Simulation summary

crystal & symmetry & functional & ΔH$_{f}$ [eV/atom] \\
\hline
monoclinic FePt$_{2}$Ni$_{8}$ & C2/m, no. 12 & GGA-PBEsol & -0.1 \\